Computed values

formula, theory, result
cubic Si(111)/monoclinic BiVO4(110) stack, r2SCAN+rVV10, shortest distance across the interface 1.66 Å
GaSb0.5As0.5/Al0.4375Ga0.5625As0.25Sb0.75 heterojunction grown on AlAs0.25Sb0.75(001), HSE06 + spin-orbit coupling, band offset CBM(second layer) − CBM(first layer) 0.603 eV; band offset VBM(first layer) − VBM(second layer) 0.123 eV; calculated E_g(first layer) 0.409 eV; calculated E_g(second layer) 1.14 eV